DFT results

α-ZrMo₂O₈, (0001) face, top layer 3 O, then 3 Mo, from the bulk band edges by HSE → E_vac − E_CBM 5.38 eV
PdZrF6 (R-3), (0001) surface, ending in half a plane of Pd over 3 F, from the bulk band edges by HSE → E_vac − E_CBM 5.01 eV